When Mg6AuSn [P4/mmm] is calculated with r²SCAN, the principal EFG component Vzz at the Au site is -5.81 ×10²¹ V/m², the EFG asymmetry (Au) is 0.00, the Au quadrupolar coupling magnitude is 76.8 MHz and the highest NQR transition frequency for Au is 38.4 MHz.
We ran r²SCAN with HSE06's shift on amorphous In10Te90 and found that its computed Tauc gap is 0.708 eV and its refractive index at a wavelength of 1550 nm is 4.522.
When Mn2Pd3Pt3 [Pmmm] is calculated with r²SCAN + spin-orbit coupling, the Mn orbital magnetic moment (spin quantization axis along c) is 0.021 μ_B and the orbital contribution to the Mn magnetic moment with spins oriented along the a axis is 0.026 μ_B.
We ran r²SCAN+rVV10 shifted to the HSE06 gap on Sb2Te2S [Pnma] and found that its direct absorption coefficient at 589 nm is 64 per μm.
We ran r²SCAN+rVV10 on a neutral indium-site vacancy in ordered In0.875Al0.125P [F-43m] (Wyckoff position 4a at (0, 0, 0), In-rich limit) (remark: ends as P on In's site beside a vacancy of P) and found that its E_form is 3.66 eV.
When a nitrogen-on-oxygen antisite defect in Sr3P6O6N8 [P-3] (at the chemical potentials of the host's decomposition phases) is calculated with r²SCAN with HSE06 band edges, the energy of defect formation with the Fermi level at the gap centre is 0.85 eV.
When cubic carbon (110) on top of cubic gallium antimonide (110) is calculated with r²SCAN+rVV10, the interface separation energy is 2.46 J/m2 and the dipole-induced potential shift at the interface is 1.75 eV.
When NbVSb4 [Cm] is calculated with r²SCAN (remark: The state that began with all its spins parallel has lost its moments, and lies 1.0 meV per spin above this order in r2SCAN, which is far less than parallel spins do in the model. So its spins don't follow the model, and none of these values can be relied on), the ΘCW is -149 K.